When an In atom (bonded to 6 O; 3.64 Å from the defect) at an O vacancy holding one H (charge -1; as H on metal; the missing O was bonded to 1 In and 2 Ga; nearest metals Ga at 1.8 Å, In at 2.1 Å, Ga at 2.7 Å, In at 3.2 Å and Zn at 3.3 Å) in amorphous 2:1:1 indium-gallium-zinc oxide is calculated with r2SCAN meta-GGA (remark: such values missed their lab check, which had only other elements; a learned potential made the glass; it may ionize in a larger cell; metals trap two of the electrons, and in HSE06 such forms are almost never as stable as charge +1; includes a lasting rearrangement of the glass), the ¹¹⁵In quadrupolar coupling constant C_Q is 79 MHz and the quadrupolar asymmetry is 0.82. When an In atom (bonded to 6 O; 2.80 Å from the defect) at interstitial H (charge -1; as H on metal; nearest metals Ga at 1.7 Å, Ga at 1.8 Å, Ga at 2.5 Å, In at 2.8 Å and Ga at 3.2 Å) in a-InGaZnO$_4$ (cooling rate 270 K/ps) is calculated with HSE06 on r²SCAN geometries (remark: such values missed their lab check, which had only other elements; a learned potential made the glass; usually not the lowest form at this charge; includes a lasting rearrangement of the glass), the ¹¹⁵In quadrupolar coupling constant C_Q is 182 MHz. When an In atom (bonded to 6 O at 2.06 to 2.57 Å) in amorphous In$_2$O$_3$ (no defects, quench #3) is calculated with LAK on r²SCAN geometries (remark: such values missed their lab check, which had only other elements; a learned potential made the glass), the ¹¹⁵In quadrupolar coupling constant C_Q is -278 MHz. When an In atom (bonded to 5 O; to 6 O without the defect; 2.54 Å from the defect) at an O vacancy (charge +2; the missing O was bonded to 3 In; nearest metals In at 2.1 Å, In at 2.3 Å, In at 2.5 Å, In at 2.9 Å and In at 3.4 Å) in amorphous 10:1:1 indium-gallium-zinc oxide is calculated with HSE06 on r²SCAN geometries (remark: such values missed their lab check, which had only other elements; a learned potential made the glass), the ¹¹⁵In quadrupolar coupling constant C_Q is 294 MHz. When an In atom (bonded to 5 O; 3.76 Å from the defect) at an O vacancy holding one H (charge +1; as H on metal; the missing O was bonded to 1 In, 1 Ga and 2 Zn; nearest metals Zn at 1.9 Å, Zn at 2.0 Å, Ga at 2.9 Å, Ga at 3.0 Å and In at 3.7 Å) in amorphous 4:2:3 indium-gallium-zinc oxide is calculated with LAK on r²SCAN geometries (remark: such values missed their lab check, which had only other elements; a learned potential made the glass; includes a lasting rearrangement of the glass), the ¹¹⁵In quadrupolar coupling constant C_Q is 242 MHz.